amorphous InGaZnO4 of low density (5.24 g/cm³), Zn atom (bonded to 4 O; 3.48 Å from the defect) at interstitial H (charge +1; as a hydroxyl; nearest metals Zn at 2.7 Å, Zn at 2.7 Å, Zn at 2.7 Å, Zn at 3.5 Å and In at 3.8 Å) by LAK on r2SCAN geometries (remark: such values missed their lab check; a learned potential made the glass) -> ⁶⁷Zn NQCC (C_Q) 28.5 MHz
a-InZnO (In:Zn = 1:3), Zn atom (bonded to 4 O; 2.64 Å from the defect) at interstitial H (charge +1; as a hydroxyl; nearest metals Zn at 2.5 Å, In at 2.6 Å, Zn at 2.6 Å, Zn at 2.6 Å and Zn at 2.6 Å) by r²SCAN (remark: such values missed their lab check; a learned potential made the glass) -> ⁶⁷Zn NQCC (C_Q) -17.4 MHz, electric-field-gradient (EFG) asymmetry η 0.75
amorphous phase of In-Ga-Zn-O with 2:1:2 cation stoichiometry, Zn atom (bonded to 5 O at 2.05 to 2.20 Å), quenched structure 2, no defects by HSE06 on r2SCAN geometries (remark: such values missed their lab check; a learned potential made the glass) -> ⁶⁷Zn NQCC (C_Q) -18.4 MHz
amorphous In-Ga-Zn oxide (In:Ga:Zn = 1:1:4), Zn atom (bonded to 4 O; to 5 O without the defect; 2.61 Å from the defect) at an O vacancy holding one H (charge +1; as H on metal; the missing O was bonded to 1 In, 1 Ga and 2 Zn; nearest metals Ga at 1.9 Å, Zn at 2.0 Å, In at 2.5 Å, Zn at 2.6 Å and Zn at 3.3 Å) by LAK on r2SCAN geometries (remark: such values missed their lab check; a learned potential made the glass) -> ⁶⁷Zn NQCC (C_Q) -18.4 MHz
a-InZnO (In:Zn = 1:2), Zn atom (bonded to 5 O at 2.00 to 2.24 Å), quenched structure 2, no defects by r²SCAN (remark: such values missed their lab check; a learned potential made the glass) -> ⁶⁷Zn NQCC (C_Q) -10.6 MHz, electric-field-gradient (EFG) asymmetry η 0.71
a-GaZnO (Ga:Zn = 1:5), Zn atom (bonded to 4 O; 3.30 Å from the defect) at an O vacancy holding one H (charge -1; as H on metal; the missing O was bonded to 2 Ga and 1 Zn; nearest metals Ga at 1.7 Å, Zn at 1.8 Å, Ga at 2.5 Å, Zn at 3.1 Å and Zn at 3.3 Å) by LAK on r2SCAN geometries (remark: such values missed their lab check; a learned potential made the glass; metals trap two of the electrons, and in HSE06 such forms are almost never as stable as charge +1) -> ⁶⁷Zn NQCC (C_Q) -9.8 MHz
amorphous phase of In-Ga-Zn-O with 1:3:6 cation stoichiometry, Zn atom (bonded to 4 O at 1.90 to 2.04 Å) (the higher in coupling of 2 such), quenched structure 1, no defects by r2SCAN with semicore states (remark: such values missed their lab check; a learned potential made the glass) -> ⁶⁷Zn NQCC (C_Q) 25.7 MHz
amorphous In-Ga-Zn oxide (In:Ga:Zn = 3:1:2), Zn atom (bonded to 4 O; 3.41 Å from the defect) at an O vacancy holding two H (charge +2; as one H on metal and a hydroxyl; the missing O was bonded to 2 In and 1 Ga; nearest metals In at 2.1 Å, In at 2.4 Å, Ga at 2.4 Å, Ga at 3.2 Å and Zn at 3.5 Å) by LAK on r2SCAN geometries (remark: such values missed their lab check; a learned potential made the glass) -> ⁶⁷Zn NQCC (C_Q) 27.6 MHz
amorphous phase of In-Ga-Zn-O with 2:2:1 cation stoichiometry, Zn atom (bonded to 4 O at 1.91 to 2.08 Å) (the 3rd highest in coupling of 3 such), quenched structure 1, no defects by LAK on r2SCAN geometries (remark: such values missed their lab check; a learned potential made the glass) -> ⁶⁷Zn NQCC (C_Q) -23.1 MHz
amorphous In-Ga-Zn oxide (In:Ga:Zn = 3:2:1), Zn atom (bonded to 4 O; 3.84 Å from the defect) at an O vacancy holding one H (charge +1; as H on metal; the missing O was bonded to 2 In and 2 Ga; nearest metals Ga at 2.1 Å, In at 2.2 Å, In at 2.2 Å, Ga at 2.4 Å and In at 3.5 Å) by HSE06 on r2SCAN geometries (remark: such values missed their lab check; a learned potential made the glass) -> ⁶⁷Zn NQCC (C_Q) 18.9 MHz
amorphous phase of In-Ga-Zn-O with 4:2:3 cation stoichiometry, Zn atom (neighbours O at 1.88, 1.96, 1.97 and 2.02 Å; nearest metal Zn at 2.98 Å; 2.59 Å from the defect) at interstitial H (charge +1; as a hydroxyl; nearest metals Zn at 2.4 Å, In at 2.5 Å, Zn at 2.6 Å, In at 2.7 Å and Ga at 3.0 Å) by r²SCAN (remark: such values missed their lab check; a learned potential made the glass) -> ⁶⁷Zn NQCC (C_Q) -16.8 MHz, electric-field-gradient (EFG) asymmetry η 0.44
amorphous In-Zn oxide (In:Zn = 1:1), Zn atom (bonded to 4 O; to 5 O without the defect; 2.66 Å from the defect) at an O vacancy holding two H (charge +2; as one H on metal and a hydroxyl; the missing O was bonded to 4 In; nearest metals In at 1.9 Å, In at 2.2 Å, In at 2.3 Å, In at 2.3 Å and Zn at 3.5 Å) by HSE06 on r2SCAN geometries (remark: such values missed their lab check; a learned potential made the glass) -> ⁶⁷Zn NQCC (C_Q) -27.7 MHz
amorphous phase of In-Ga-Zn-O with 1:2:1 cation stoichiometry, Zn atom (bonded to 4 O; 3.62 Å from the defect) at interstitial H (charge -1; as a hydroxyl; nearest metals Ga at 2.5 Å, Ga at 2.6 Å, Ga at 2.6 Å, In at 2.7 Å and Ga at 3.4 Å) by r²SCAN (remark: such values missed their lab check; a learned potential made the glass; metals trap two of the electrons, and in HSE06 such forms are almost never as stable as charge +1; includes a lasting rearrangement of the glass; the sign means little, as η is near 1) -> ⁶⁷Zn NQCC (C_Q) -19.5 MHz, electric-field-gradient (EFG) asymmetry η 0.97
amorphous phase of In-Ga-Zn-O with 1:1:2 cation stoichiometry, Zn atom (bonded to 4 O; 3.66 Å from the defect) at interstitial H (charge +1; as a hydroxyl; nearest metals Zn at 2.3 Å, In at 2.5 Å, Zn at 2.6 Å, In at 2.7 Å and Zn at 3.2 Å) by r²SCAN (remark: such values missed their lab check; a learned potential made the glass) -> ⁶⁷Zn NQCC (C_Q) 31.2 MHz, electric-field-gradient (EFG) asymmetry η 0.75
amorphous In-Ga-Zn oxide (In:Ga:Zn = 2:3:1), Zn atom (bonded to 4 O; 2.24 Å from the defect) at an O vacancy holding one H (charge +1; as H on metal; the missing O was bonded to 1 In, 2 Ga and 1 Zn; nearest metals Ga at 2.0 Å, Ga at 2.2 Å, Zn at 2.2 Å, In at 2.6 Å and Ga at 2.9 Å) by HSE06 on r2SCAN geometries (remark: such values missed their lab check; a learned potential made the glass; includes a lasting rearrangement of the glass) -> ⁶⁷Zn NQCC (C_Q) -30.0 MHz
a-GaZnO (Ga:Zn = 1:2), Zn atom (bonded to 4 O; 3.41 Å from the defect) at an O vacancy holding two H (charge 0; as two H on metals; the missing O was bonded to 1 Ga and 3 Zn; nearest metals Zn at 1.6 Å, Ga at 1.9 Å, Zn at 1.9 Å, Zn at 3.0 Å and Zn at 3.2 Å) by HSE06 on r2SCAN geometries (remark: such values missed their lab check; a learned potential made the glass) -> ⁶⁷Zn NQCC (C_Q) 32.6 MHz